[DFT-PBEsol] Zr8Sn, (110) film, about 14 Å thick ({100} on the underlying cubic axes), with Ti for the outermost Zr: net magnetic moment = 0.28 μB per atom
[HSE12s] RbNbCl6 (space group R-3m), (11-20) surface, 19.2 Å film: calculated smallest direct gap = 3.371 eV
[MACE-MPA-0 (machine-learned potential)] V6B3C (space group C2/m): transverse speed of sound in a polycrystal = 4.024 km/s, elastic Debye temperature = 618.0 K
[DFT-r2SCAN] La5NO2Se4 (space group C2/m, no. 12): hole mass (harmonic mean over directions) = 2.165 m_e
[DFT-PBEsol] AlZn2SbO6 (space group R3): shear modulus (Hill average) = 96.33 GPa, Young's modulus (Hill average) = 249.4 GPa, elastic constant C11 = 368.1 GPa, elastic constant C12 = 159.0 GPa, elastic constant C13 = 124.0 GPa, elastic constant C33 = 292.6 GPa
[SevenNet-0 (machine-learned potential)] Co4Ni4Cu5Ru (space group Pm, no. 6): formation energy = 0.08 eV per atom
[SevenNet-l3i5 (machine-learned potential)] Sr4NbSb3O14 (space group Cm, no. 8): bulk modulus = 119 GPa
[DFT-r2SCAN] A15 Ta3Au, vanadium-on-tantalum substitution, 1-in-24 replacement: lattice constant a = 5.199 Å, mean distance from the doped site to its 14 nearest neighbours = 3.003 Å, change in volume per atom = -0.683 %
[DFT-PBEsol] LiAgCuPS4 (space group Aem2) (remark: doubtful): hole mass (harmonic mean over directions) = 0.747 m_e
[HSE06+D3] TeSe2 (space group C2, no. 5), 2D slab, 2L: calculated smallest direct gap = 2.377 eV, hole mass (harmonic mean over directions) = 0.641 m_e
[DFT-r2SCAN] Hf3Co2Ni4Si6 (space group C2/m, no. 12), neutral missing silicon atom (site 1 of 3), pure-element reservoirs, 45-atom supercell: formation energy = 3.09 eV
[DFT-HSE06] Cd2Sn2PSb3 (space group C2), Pb substituting for Sn, 1 in 8 (remark: doubtful: it includes the strain energy of another functional's geometry): substitution energy = 0.56 eV
[HSE06@PBE] Rb2SiF6 (rubidium silicofluoride) (space group Fm-3m, no. 225), (110) surface plane, 11.9-Å-thick slab: electron affinity = 1.14 eV
[DFT (LDA)] MnWIr6 (space group P-6m2, no. 187) (remark: not the ground state): density of states within about 0.4 eV of the Fermi level = 0.794 states/eV per atom, spin polarisation near the Fermi level = 37.14 %, largest spin moment on one atom = 2.486 μB
[rev-vdW-DF2] MgHf5Ir6 (space group Immm, no. 71): density of states within about 0.4 eV of the Fermi level = 0.588 states/eV per atom
[DFT-r2SCAN] Y2ZnIn (space group Fm-3m, no. 225), neutral hydrogen interstitial defect, pure-element reservoirs, 32-atom supercell: formation energy = -0.05 eV